When a (100)-oriented surface of cubic CrGe (chromium monogermanide) (space group No. 198) is calculated with r²SCAN, the surface energy σ is 1.15 J/m².

We ran r²SCAN on a L21 Co$_{2}$TaAl(211) slab and found that its surface energy σ is 3.13 J/m².